DFT results

formula, symmetry, method, result
PtVTe4, "P2/m, No. 10", r²SCAN+rVV10, N(E_F) including spin-orbit coupling 0.42 per eV per atom
Ba4SbP2, "I-42d, No. 122", HSE06, magnitude of the largest Sb magnetic moment within atomic spheres 0.24 μ_B; magnitude of the largest P magnetic moment within atomic spheres 0.20 μ_B